Computed values

Crystal & Symmetry & Functional & Energy of formation [eV per atom] \\
\hline
YNiGa5 & P4/mmm & r2SCAN & -0.5 \\
orthorhombic CeScS$_3$ & Cmcm, orthorhombic & r2SCAN & -2.3 \\
orthorhombic C$_2$H$_7$N$_7$O$_3$ & Fdd2, orthorhombic & r2SCAN+rVV10 & -0.1 \\
MgNi14Ir & Amm2 & r2SCAN & 0.0 \\
rhombohedral SrIr$_3$Si$_7$ & R$\bar{3}$c, rhombohedral & r2SCAN & -0.6 \\
tetragonal LaPt$_3$P & P4mm, tetragonal & r2SCAN & -1.1 \\
orthorhombic Sr$_3$PtAu$_2$ & Cmmm, orthorhombic & r2SCAN & -0.8 \\
TaNb6Sb & Pm-3 & r2SCAN & -0.2 \\
hexagonal Zr$_5$GaSi$_3$ & P6$_3$/mcm, hexagonal & r2SCAN & -0.8 \\
triclinic C$_{16}$H$_{12}$F$_3$NO$_4$ & P$\bar{1}$, triclinic & r2SCAN+rVV10 & -0.4 \\
tetragonal Cs$_2$NiO$_2$ & I4/mmm, tetragonal & r2SCAN+U+rVV10 & -1.3 \\
monoclinic CsKCrO$_4$ & P2$_1$/m, monoclinic & r2SCAN & -2.1 \\